- a-InGaZnO4 (cooling rate 270 K/ps), O atom (bonded to 1 In, 1 Ga and 1 Zn; 2.73 Å from the defect) at an O vacancy holding one H (charge -1; as H on metal; the missing O was bonded to 1 In, 1 Ga and 2 Zn; nearest metals Zn at 1.8 Å, In at 2.0 Å, Ga at 2.2 Å, Zn at 2.3 Å and In at 3.4 Å): HSE06 on r2SCAN geometries (remark: such values missed their lab check; a learned potential made the glass; it may ionize in a larger cell; metals trap two of the electrons, and in HSE06 such forms are almost never as stable as charge +1; includes a lasting rearrangement of the glass) ¹⁷O quadrupolar coupling constant C_Q 5.79 MHz